Calculated properties

[r²SCAN with spin-orbit coupling] SrTl2P2 (R-3m): band gap calculated with r2SCAN including spin-orbit coupling = 0.00 eV, r2SCAN topological gap = 0.00 eV
[r²SCAN with spin-orbit coupling] CdAs2 (I4122, tetragonal): band gap calculated with r2SCAN including spin-orbit coupling = 0.62 eV, r2SCAN topological gap = 0.00 eV
[r²SCAN with spin-orbit coupling] CaAg2SnPo4 (I-42m, tetragonal): band gap calculated with r2SCAN including spin-orbit coupling = 0.00 eV, r2SCAN topological gap = 0.00 eV
[r²SCAN with spin-orbit coupling] Ba2CaMgPb2 (P-4m2, tetragonal): band gap calculated with r2SCAN including spin-orbit coupling = 0.00 eV, r2SCAN topological gap = 0.00 eV
[r²SCAN with spin-orbit coupling] ThZnAsN (R-3m, rhombohedral): band gap calculated with r2SCAN including spin-orbit coupling = 0.87 eV, r2SCAN topological gap = 0.00 eV
[r²SCAN with spin-orbit coupling] BiAsTe2Se (R3m, rhombohedral): band gap calculated with r2SCAN including spin-orbit coupling = 0.11 eV
[r²SCAN with spin-orbit coupling] WI4F2 (I4/m): band gap calculated with r2SCAN including spin-orbit coupling = 0.22 eV